With ωB97M-V/SMD//B3LYP-D4, we obtain for the first intermediate in the aqueous cleavage of the Si-O bond of SiF3-OAl(OH)2(H2O) (a cluster model of a silicate of Al) by water (3 further explicit waters, in pure water, associative path; at this point: adduct) a Wiberg bond order (WBO) of the silicon–oxygen bond to the leaving group of 0.78, an IAO partial charge of the central Si of 1.98 e and an IAO atomic charge on the departing O atom of -1.08 e.